Computed values

[MACE-MPA-0 (machine-learned potential)] Ba3IrO6 in No. 225: formation energy = -2.1 eV/atom
[PBEsol] Nb8Au in No. 139, (001)-plane biaxial strain: +1%: volume = 18 Å³/atom
[MACE-MPA-0 (machine-learned potential)] YPtSn in No. 216: volume = 25 Å³/atom
[r2SCAN+SOC] ScHfIrCo in No. 216: density of states within about 0.2 eV of the Fermi level = 0.298 states/eV per atom, largest spin moment on one atom = 1.445 μB, largest orbital moment on one atom, in size = 0.043 μB